{"formula": "Si(111):H (1 H per top Si)", "case": "etch step (*Si)GeHF2 + HCl(g) → *SiH + GeHClF2(g) (HCl breaking the last Ge-Si back bond), simulation box with 1.15 nm² in-plane area", "xc": "HSE06-D3(BJ)//r2SCAN+rVV10 with a CCSD(T) cluster correction", "remark": "not checked against measurements", "pre-reaction adsorption energy (negative = favorable) [eV]": -0.25, "reaction energy from separated reactants to separated products [eV]": -0.12, "energy change on forming the adsorbed products from the separated reactants [eV]": -0.34, "desorption energy E_des of the volatile product [eV]": 0.23}
{"formula": "alpha-cristobalite SiO2 (101) surface, single silanol coverage 4.9 /nm²", "case": "reaction Hf-O-H* + SiCl4 → Hf-O-SiCl3* + HCl (next cycle's ligand exchange; following O-H* + HfCl4 → O-HfCl3* + HCl and then O-HfCl3* + H2O → O-HfCl2(OH)* + HCl and then O-HfCl2(OH)* + H2O → O-HfCl(OH)2* + HCl and then O-HfCl(OH)2* + H2O → O-Hf(OH)3* + HCl; the grafted Hf is bonded to one O and one OH of the surface), slab model with a 1.63 nm² lateral cell", "xc": "rev-vdW-DF2//r2SCAN+rVV10", "remark": "not checked against measurements", "adsorption energy prior to reaction, negative for binding [eV]": -0.51, "reaction energy from separated reactants to separated products [eV]": -0.38, "ΔE_rxn from the separated reactants to the separated products, at the most favourable site found [eV]": -0.63, "pre-desorption reaction energy, from separated reactants to adsorbed products [eV]": -0.92, "energy of desorption of the gaseous product [eV]": 0.54}